DFT results

Rb2LiCrI6 in P-3m1, -2.25% biaxial strain in the (0001) plane, other dimensions held | r2SCAN | calculated band gap 1.24 eV
CuMoF$_6$ in R$\bar{3}$ | r2SCAN | electronic DOS in a window of about ±0.2 eV centered on the Fermi energy 0.512 states/eV per atom | spin polarisation in the vicinity of the Fermi level 100 % | maximum local spin moment 1.309 Bohr magnetons
Hf$_3$Zr$_3$PtSb$_2$ in P$\bar{6}$2m, -1% isotropic strain within the (0001) plane | HSE06 | electronic DOS in a window of about ±0.2 eV centered on the Fermi energy 0.472 states/eV per atom | strain energy per atom 3.421 meV per atom | average of the two in-plane principal stresses (tension taken as positive) -2.613 GPa
IrCo$_8$ in I4/mmm, at a pressure of 12 GPa | r2SCAN-L | calculated band gap 0.00 eV
Sc$_4$ZrAu in P4/mmm | PBEsol | elastic constant C$_{33}$ 94.25 GPa | elastic constant C$_{44}$ 49.78 GPa | Poisson's ratio from the Hill-averaged bulk and shear moduli 0.299 | isotropic aggregate V$_P$ 4.359 km/s | aggregate shear-wave velocity V$_S$ 2.332 km/s | Debye temperature from elastic constants 276.8 K
Ca$_2$Li$_5$Al$_2$ in P4/mmm | LDA | lowest zone-centre optic mode frequency (negative when imaginary) -78.58 cm^-1
MnRhTe in F-43m | PBEsol | E$_{form}$ -0.18 eV atom⁻¹
CsOsBr$_6$ in R$\bar{3}$m, at a pressure of 1 GPa | HSE06 | atomic volume 35.5 Å³/atom